Calculated properties

Within r2SCAN-D4/SMD//B3LYP-D4 with no outer waters, the aqueous-phase complexation reaction Ti(OH)₄(H₂O)₂ + C₄H₄O₄ ⇌ TiO(C₄H₂O₄)(H₂O)₃ + 2 H₂O (ligand, in any protonation state: maleate) (remark: not checked against measurements, and ωB97M-V/SMD's mean absolute error on binding constants is 8.1 log units) is found to have a log K value for the reaction at 25 °C of 5.5.

Within DLPNO-CCSD(T)/CBS//B3LYP-D4 plus ωB97M-V/SMD solvation with no outer waters and a literature proton hydration energy, the aqueous equilibrium [Zr(OH)4(H2O)2] + CH3O3S⁻ + H⁺ ⇌ [Zr(CH3O3S)(OH)3(H2O)2] + H2O (ligand, in any protonation state: methanesulfonate) (remark: not checked against measurements, and ωB97M-V/SMD's mean absolute error on binding constants is 8.1 log units) is found to have a log K value for the reaction at 25 °C of 7.2.

the aqueous equilibrium [TaO(OH)3(H2O)2] + HNO2 ⇌ [Ta(NO2)(OH)4(H2O)] + H2O (ligand, in any protonation state: nitrite) was studied in ωB97M-V/SMD//B3LYP-D4 with 12 explicit outer waters (remark: not checked against measurements, and ωB97M-V/SMD's mean absolute error on binding constants is 1.8 log units), where its log K value for the reaction at 25 °C equals 3.0 and its standard-state reaction Gibbs free energy (25 °C) equals -17.1 kJ/mol.

the reaction [TaF₄(OH)₂]⁻ + HF ⇌ [TaF₅(OH)]⁻ + H₂O in aqueous solution was studied in ωB97M-V/C-PCM//B3LYP-D4 with no outer waters (remark: not checked against measurements, and ωB97M-V/SMD's mean absolute error on binding constants is 8.1 log units), where its log K value for the reaction at 25 °C equals 7.9.

Within DLPNO-CCSD(T)/CBS//B3LYP-D4 plus ωB97M-V/SMD solvation with no outer waters, the aqueous complexation of [Hf(OH)₂(H₂O)₆]²⁺ by H₂O₂ yielding [Hf(HO₂)(OH)(H₂O)₅]²⁺ + 2 H₂O (ligand, in any protonation state: peroxide) (remark: not checked against measurements, and ωB97M-V/SMD's mean absolute error on binding constants is 8.1 log units) is found to have a log K value for the reaction at 25 °C of 5.3.

the aqueous equilibrium [WO4]²⁻ + H3PO4 + H2O ⇌ [WO2(HPO4)(OH)2(H2O)]²⁻ (ligand, in any protonation state: phosphate) was studied in ωB97M-V/SMD//B3LYP-D4 with 12 explicit outer waters plus a DLPNO-CCSD(T) correction found without them (remark: not checked against measurements, and ωB97M-V/SMD's mean absolute error on binding constants is 1.8 log units), where its log K value for the reaction at 25 °C equals 5.0.

Within PBE0-D3(BJ)/SMD//B3LYP-D4 with 12 explicit outer waters, the aqueous equilibrium [Zr(OH)2(H2O)6]²⁺ + C6H8O7 ⇌ [Zr(C6H6O7)(H2O)5]²⁺ + 3 H2O (ligand, in any protonation state: citrate) (remark: not checked against measurements, and ωB97M-V/SMD's mean absolute error on binding constants is 1.8 log units) is found to have a log K value for the reaction at 25 °C of 9.7.

the aqueous equilibrium [TiO(C3H2O4)(H2O)3] + C3H4O4 ⇌ [Ti(C3H3O4)2(OH)2(H2O)] + H2O (ligand, in any protonation state: malonate) was studied in LC-ωPBE-D3(BJ)/SMD//B3LYP-D4 with no outer waters (remark: not checked against measurements, and ωB97M-V/SMD's mean absolute error on binding constants is 8.1 log units), where its log K value for the reaction at 25 °C equals -0.1.

the formation of [Ge(C₂O₄)(OH)₄]²⁻ and 2 H₂O from [Ge(OH)₆]²⁻ and C₂H₂O₄ in aqueous solution (ligand, in any protonation state: oxalate) was studied in ωB97M-V/C-PCM//B3LYP-D4 with no outer waters (remark: not checked against measurements, and ωB97M-V/SMD's mean absolute error on binding constants is 8.1 log units), where its log K value for the reaction at 25 °C equals 30.1.

the aqueous equilibrium [Hf(OH)2(H2O)6]²⁺ + Cl⁻ + H⁺ ⇌ [HfCl(OH)(H2O)6]²⁺ + H2O was studied in LC-ωPBE-D3(BJ)/SMD//B3LYP-D4 with no outer waters and a literature proton hydration energy (remark: not checked against measurements, and ωB97M-V/SMD's mean absolute error on binding constants is 8.1 log units), where its log K value for the reaction at 25 °C equals 8.6.

the aqueous equilibrium [Ti(OH)4(H2O)2] + C3H7NO2 ⇌ [Ti(C3H6NO2)(OH)3(H2O)] + 2 H2O (ligand, in any protonation state: β-alaninate) was studied in r2SCAN-D4/SMD//B3LYP-D4 with no outer waters (remark: not checked against measurements, and ωB97M-V/SMD's mean absolute error on binding constants is 8.1 log units), where its log K value for the reaction at 25 °C equals 3.8.

Within ωB97M-V/SMD//B3LYP-D4 with 12 explicit outer waters, the reaction of [TiF(OH)₃(H₂O)₂] with HF in water to give [TiF₂(OH)₂(H₂O)₂] and H₂O (remark: not checked against measurements, and ωB97M-V/SMD's mean absolute error on binding constants is 1.8 log units) is found to have a log K value for the reaction at 25 °C of 8.5 and a standard-state reaction Gibbs free energy (25 °C) of -48.8 kJ/mol.

Within LC-ωPBE-D3(BJ)/SMD//B3LYP-D4 with no outer waters, the reaction of [Ge(C₆H₄O₂)(OH)₂(H₂O)] with C₆H₆O₂ in water to give [Ge(C₆H₄O₂)₂(H₂O)₂] and H₂O (ligand, in any protonation state: catecholate) (remark: not checked against measurements, and ωB97M-V/SMD's mean absolute error on binding constants is 8.1 log units) is found to have a log K value for the reaction at 25 °C of -1.6.

the aqueous equilibrium [TiOCl2(H2O)3] + Cl⁻ + H⁺ ⇌ [TiCl3(OH)(H2O)2] + H2O was studied in r2SCAN-D4/SMD//B3LYP-D4 with no outer waters and a literature proton hydration energy (remark: not checked against measurements, and ωB97M-V/SMD's mean absolute error on binding constants is 8.1 log units; a structure keeps a stray imaginary mode), where its log K value for the reaction at 25 °C equals 5.8.

Within ωB97M-V/SMD//B3LYP-D4 with 12 explicit outer waters, the aqueous equilibrium [Sb(OH)4]⁻ + C2H2O4 ⇌ [Sb(C2O4)(OH)2]⁻ + 2 H2O (ligand, in any protonation state: oxalate) (remark: not checked against measurements, and ωB97M-V/SMD's mean absolute error on binding constants is 1.8 log units) is found to have a log K value for the reaction at 25 °C of 16.2 and a standard-state reaction Gibbs free energy (25 °C) of -92.4 kJ/mol.

complex formation in aqueous solution according to [VO₂(H₂O)₄]⁺ + C₂H₂O₄ ⇄ [VO(C₂HO₄)(OH)(H₂O)₂]⁺ + 2 H₂O (ligand, in any protonation state: oxalate) was studied in LC-ωPBE-D3(BJ)/SMD//B3LYP-D4 with no outer waters (remark: not checked against measurements, and ωB97M-V/SMD's mean absolute error on binding constants is 8.1 log units), where its log K value for the reaction at 25 °C equals -1.1.

Within ωB97M-V/SMD//B3LYP-D4 with 12 explicit outer waters plus a DLPNO-CCSD(T) correction found without them, the aqueous equilibrium [TiO(H2O)5]²⁺ + NO3⁻ + H⁺ ⇌ [Ti(NO3)(OH)(H2O)4]²⁺ + H2O (ligand, in any protonation state: nitrate) (remark: not checked against measurements, and ωB97M-V/SMD's mean absolute error on binding constants is 1.8 log units) is found to have a log K value for the reaction at 25 °C of -11.3.

the reaction [SiO₂(OH)₂]²⁻ + C₆H₈O₇ ⇌ [Si(C₆H₅O₇)(OH)₃]²⁻ + H₂O in aqueous solution (ligand, in any protonation state: citrate) was studied in ωB97M-V/SMD//B3LYP-D4 with 12 explicit outer waters (remark: not checked against measurements, and ωB97M-V/SMD's mean absolute error on binding constants is 1.8 log units), where its log K value for the reaction at 25 °C equals 13.9 and its standard-state reaction Gibbs free energy (25 °C) equals -79.6 kJ/mol.

the reaction of [Hf(OH)₄(H₂O)₂] with NH₂OH in water to give [Hf(NH₂O)(OH)₃(H₂O)₂] and H₂O (ligand, in any protonation state: hydroxylamine) was studied in ωB97M-V/C-PCM//B3LYP-D4 with no outer waters (remark: not checked against measurements, and ωB97M-V/SMD's mean absolute error on binding constants is 8.1 log units), where its log K value for the reaction at 25 °C equals 1.9.

the reaction [MoO₃F(OH)(H₂O)]²⁻ + HF ⇌ [MoO₃F₂(H₂O)]²⁻ + H₂O in aqueous solution was studied in r2SCAN-D4/SMD//B3LYP-D4 with 12 explicit outer waters (remark: not checked against measurements, and ωB97M-V/SMD's mean absolute error on binding constants is 1.8 log units), where its log K value for the reaction at 25 °C equals 6.3.

Within ωB97M-V/SMD//B3LYP-D4 with 12 explicit outer waters, the aqueous equilibrium [WO(OH)3(H2O)2] + Cl⁻ + H⁺ ⇌ [WOCl(OH)2(H2O)2] + H2O (remark: not checked against measurements, and ωB97M-V/SMD's mean absolute error on binding constants is 1.8 log units) is found to have a log K value for the reaction at 25 °C of 0.4 and a standard-state reaction Gibbs free energy (25 °C) of -2.3 kJ/mol.

Within ωB97M-V/C-PCM//B3LYP-D4 with no outer waters, the reaction of [Si(OH)₄] with C₆H₆O₂ in water to give [Si(C₆H₅O₂)(OH)₃] and H₂O (ligand, in any protonation state: catecholate) (remark: not checked against measurements, and ωB97M-V/SMD's mean absolute error on binding constants is 8.1 log units) is found to have a log K value for the reaction at 25 °C of -3.1.

Within ωB97M-V/SMD//B3LYP-D4 with 12 explicit outer waters plus a DLPNO-CCSD(T) correction found without them, the aqueous equilibrium [Zr(OH)4(H2O)2] + HCO3⁻ + H⁺ ⇌ [Zr(CO3)(OH)2(H2O)3] + H2O (ligand, in any protonation state: carbonate) (remark: not checked against measurements, and ωB97M-V/SMD's mean absolute error on binding constants is 1.8 log units) is found to have a log K value for the reaction at 25 °C of 15.4.

Within ωB97M-V/SMD//B3LYP-D4 with no outer waters, the reaction [MoO₄]²⁻ + C₆H₆O ⇌ [MoO₃(C₆H₅O)(OH)]²⁻ in aqueous solution (ligand, in any protonation state: phenolate) (remark: not checked against measurements, and ωB97M-V/SMD's mean absolute error on binding constants is 8.1 log units) is found to have a log K value for the reaction at 25 °C of -10.2 and a standard-state reaction Gibbs free energy (25 °C) of 58.4 kJ/mol.